Computed values

chalcostibite copper antimony disulfide by r2SCAN+rVV10 -> layer exfoliation energy 46.4 meV/Å^2
Janus SnSeS (P3m1) by r2SCAN+rVV10 -> layer exfoliation energy 16.8 meV/Å^2